crystal; case; theory; remark; result
free-standing (111) slab of polar orthorhombic (Pca21) HfO₂ with 5 cation layers; polar c axis, coverage of 1 HF per 45 Å² on each face; LDA on r²SCAN+rVV10 geometries; "not checked against measurements; sensitive to the arrangement of H"; E_vac(P+ face) − E_vac(P− face) -1.97 eV
a-Si₃N₄ slab terminated by NH₂ (4.3 nm⁻²) and NH (4.3 nm⁻²); "reaction N-H* + MoO2Cl2 → N-MoO2Cl* + HCl at a full inhibitor layer of benzotriazole (bound by benzotriazole + NH2* → C6H4N3* + NH3; 3.4 per nm²), simulation cell cross-section 1.16 nm²"; optB88-vdW//r²SCAN+rVV10; "not checked against measurements; its edge-sharing tetrahedra may be unusually reactive; one patch of a glass that a learned potential made; other bonds change too; the slab has a lower form"; ΔEr for non-interacting reactants going to non-interacting products 0.35 eV